| crystal | symmetry | functional | mean atomic volume [Å³/atom] |
|---|---|---|---|
| Ba₂CuIrO₆ (barium copper iridium oxide) | I4/m | r2SCAN+U | 13.3 |